Simulation summary

When the reaction Ni(iPr-amd)2* → Ni(CH3CH(CH3)NC(CH3)NC(CH3)CH3)(iPr-amd)* + H* on Al/Ni-terminated NiAl(110) precovered with 21.9 Ni per nm² (1.64 nm² cell, iPr-amd: N,N'-diisopropylacetamidinate) is calculated with harmonic transition-state theory on rev-vdW-DF2 (remark: this method missed its lab check on clean surfaces' barriers; the barrier may be far too high, as the path may not begin at the reactant's lowest pose; the surface itself rearranges; may be too fast, as any rise to the separated fragments isn't counted), the decadic logarithm of the forward rate coefficient in s⁻¹ at 200 °C is 3.2, the decadic logarithm of the forward rate coefficient in s⁻¹ at 300 °C is 4.7, the decadic logarithm of the forward rate coefficient in s⁻¹ at 400 °C is 5.8 and the log10 of the probability of reaction per surface impingement from the gas at 300 °C is 0.0.

When one CO2 molecule in organosilicate glass (SiCOH) with CH2 as a quarter of its bridges (modelled as Si32C16O48H32) (at one cell's bottleneck, in a ring of 8 Si, 2 C and 6 O atoms, centred 2.06 Å from the nearest atom of the undisturbed glass, closest contact C to H 2.25 Å) is calculated with transition-state theory on r²SCAN+rVV10 (remark: not checked against measurements; the glass is a bond-switching model; uncertain by an order of magnitude or more; a real film may be far more permeable), the log₁₀[P/(mol m⁻¹ s⁻¹ Pa⁻¹)] (that cell, dilute gas, 200 °C) is -22.0 and the log₁₀[P/(mol m⁻¹ s⁻¹ Pa⁻¹)] (that cell, dilute gas, 400 °C) is -20.1.